{"compound": "Mg2Cd2TeSe3", "space_group": "C2", "method": "the study of doping limits (r2SCAN+rVV10, against HSE06's band edges)", "n-type Fermi-level limit below E_C [eV]": -0.28, "p-type doping limit above the VBM [eV]": 0.16, "lesser of the p-type doping limit above E_V and the n-type doping limit below E_C [eV]": -0.28}
{"compound": "Mg8MnIn7F40", "space_group": "C2, no. 5", "method": "r2SCAN meta-GGA", "remark": "the magnetic order is undecided", "net magnetization [μ_B/atom]": 0.07}
{"compound": "KTlGeTe5", "space_group": "I4/mcm, no. 140", "method": "the study of doping limits (r2SCAN+rVV10, against HSE06's band edges)", "p-type doping limit above the VBM [eV]": -0.38, "n-type Fermi-level limit below E_C [eV]": -0.10, "lesser of the p-type doping limit above E_V and the n-type doping limit below E_C [eV]": -0.38}
{"compound": "Zn4TeSe3", "space_group": "Pmm2", "method": "r2SCAN+rVV10", "net magnetization [μ_B/atom]": 0.00}
{"compound": "Ca2MoO5", "space_group": "C2", "method": "HSE06 hybrid DFT", "E_f [eV per atom]": -2.61}
{"compound": "In2GaSb3", "space_group": "I-4m2, no. 119", "method": "r2SCAN+rVV10", "net magnetization [μ_B/atom]": 0.00}
{"compound": "TlSbSeS", "space_group": "P-1", "method": "r2SCAN+rVV10", "ρ_calc [g cm⁻³]": 6.43, "E_hull (compound itself excluded from the hull) [meV atom⁻¹]": 15, "atomization energy per atom [eV per atom]": 3.12}
{"compound": "Mn3Ga2Si3O12 garnet", "method": "r2SCAN+U", "remark": "the magnetic order is undecided", "net magnetization [μ_B/atom]": 0.00}
{"compound": "GeSiO4", "space_group": "P3121, no. 152", "method": "DD-r2SCANH with spin-orbit coupling", "E_g^dir − E_g (DD-r2SCANH) [eV]": 0.12}
{"compound": "La2MgNbO6", "space_group": "P21/c, no. 14", "system": "N_i", "method": "r2SCAN meta-GGA", "change in the cell's net magnetic moment due to a single nitrogen interstitial [μB]": -3}
{"compound": "MgCdO2", "space_group": "R-3m, no. 166", "system": "Ni_i", "method": "r2SCAN meta-GGA", "interstitial nickel binding energy [eV]": -4.41, "relaxation volume Ω_rel of an interstitial nickel atom [Å^3]": 20.6, "change in the cell's net magnetic moment due to a single nickel interstitial [μB]": 0.00}
{"compound": "InGa2Sb3", "space_group": "Cc, no. 9", "method": "r2SCAN+rVV10", "E_f [eV per atom]": -0.20}
{"compound": "TiNb7", "space_group": "I4/mmm", "method": "DFT-LDA", "net magnetization [μ_B/atom]": 0.00}
{"compound": "B2 TiOs(110) surface", "space_group": "Pm-3m, no. 221", "method": "r2SCAN meta-GGA", "remark": "on (110), O next to Ti, H to Os and Ti", "kinetic barrier to dissociation of surface-bound H2O with the r2SCAN meta-GGA [eV]": 0.30, "H2O dissociation TS energy (r2SCAN) [eV]": -0.505}
{"compound": "MgPdZn2", "space_group": "Fm-3m, no. 225", "method": "r2SCAN meta-GGA", "net magnetization [μ_B/atom]": 0.00}
{"compound": "wolframite-type NaScW2O8(010) surface", "method": "r2SCAN meta-GGA", "VBM depth below vacuum [eV]": 7.60}
{"compound": "Cu13Si2", "space_group": "P-1, no. 2", "method": "r2SCAN meta-GGA", "net magnetization [μ_B/atom]": 0.00}
{"compound": "NaGaGe2O6", "space_group": "C2/c", "system": "(110) surface", "method": "r2SCAN meta-GGA", "specific surface energy [J/m²]": 0.73}
{"compound": "Zr8C4O3", "space_group": "R-3m", "method": "DFT-LDA", "shear modulus [GPa]": 124, "elastic modulus [GPa]": 312}
{"compound": "gamma-sodium ferrite", "method": "HSE06 hybrid DFT", "theoretical lowest direct bandgap [eV]": 4.68, "ρ_calc [g cm⁻³]": 3.29, "E_hull (compound itself excluded from the hull) [meV atom⁻¹]": 7, "measured": "NaFeO2 (phase not stated): density 4.05 g/cm³"}
{"compound": "Cs2Mg3SnP4", "space_group": "Cm, no. 8", "method": "HSE06 hybrid DFT", "theoretical lowest direct bandgap [eV]": 0.78}
{"compound": "YBiTe3", "space_group": "R3m", "method": "r2SCAN+rVV10", "E_f [eV per atom]": -0.95}
{"compound": "ScGaN2(210) surface", "space_group": "Pna21, no. 33", "method": "r2SCAN meta-GGA", "specific surface energy [J/m²]": 1.64}
{"compound": "La3CuO", "space_group": "Cmcm, no. 63", "method": "r2SCAN meta-GGA", "specific surface energy of the easiest face in its most favourable termination [J/m²]": 0.66, "work function Φ for the most stable facet and termination [eV]": 2.83}